First-principles data

Crystal	Space group	Case	Functional	Remark	Result
HfOZr	P2/m	-	DFT-PBEsol	-	volume 15 Å³ per atom
TiNiSi	P-62m	(10-10) surface, 10.5 Å film	DFT-HSE06	doubtful: it includes the strain energy of another functional's geometry	surface energy 2.8 J/m²
TaSe₃ (tantalum triselenide)	P2₁/m	-	PET-OMat-S (machine-learned potential)	doubtful: it includes the strain energy of another functional's geometry	energy of formation -0.6 eV per atom
ScTiCu4Al2	I41/amd	(110) surface, 8.6 Å film	DFT-r2SCAN	-	mean distance to the nearest neighbour 2.557 Å; distance between the film's outermost nuclei 6.927 Å; shortest distance between two atoms 2.527 Å
Pu (plutonium)	Fddd	(010) surface, 6.9 Å thick film	MS-B86bl	doubtful: it includes the strain energy of another functional's geometry	surface energy 2.3 J/m²
γ-MoNi₃(001)	-	8.8 Å thick film	DFT-PBEsol	-	calculated band gap 0.0 eV
Hf₂S₂SeTe	P1	P(S) defect (site 2 of 4), 1-in-8 replacement	HSE06+D3(BJ)	-	substitution energy 2.5 eV
Bi₂K₂Sc₂Se	I4/mmm	Cl(Se) defect, 1-in-5 replacement	r²SCAN+D3(BJ)	-	substitution energy -0.1 eV